r2SCAN+rVV10 predicts that an uncharged 180° domain wall in a CuInP2S6-type monolayer of CuSbP2S6 (started between two rows of mobile ions, two walls per 2 cells) (remark: not checked against measurements; the wall may be at a saddle, and functionals differ widely) has a σ_DW (negative if stripe domains are more stable) of -0.54 meV/Å and a peak polar displacement between the walls normalised to that of the uniformly polarised layer of 0.97. DFT-LDA gives 1L SiSe (SnS-type) with a neutral 180° domain wall (initial wall position on a row containing the top metal, 10-cell supercell holding two walls) (remark: not checked against measurements; the walls overlap; the gap closes, so it's sensitive to the k-mesh; the wall may be at a saddle, and functionals differ widely) a σ_DW (negative if stripe domains are more stable) of 58.61 meV/Å.